Calculated properties

gaseous ScCl2(NCO), name: dichloro(isocyanato)scandium by ωB97M-V//ωB97X-D3(BJ) -> Sc 3d share of the extra electron's orbital in the relaxed anion 58 %, Sc 4s share of the extra electron's orbital in the relaxed anion 26 %, share of the extra electron's orbital in the relaxed anion that lies outside the free atoms' occupied shells 17 %, root-mean-square radius of the extra electron's orbital in the relaxed anion 1.6 Å
gaseous ScCl3, name: scandium trichloride by ωB97M-V//ωB97X-D3(BJ) -> Sc 3d share of the extra electron's orbital in the relaxed anion 58 %, Sc 4s share of the extra electron's orbital in the relaxed anion 24 %, share of the extra electron's orbital in the relaxed anion that lies outside the free atoms' occupied shells 17 %, root-mean-square radius of the extra electron's orbital in the relaxed anion 1.5 Å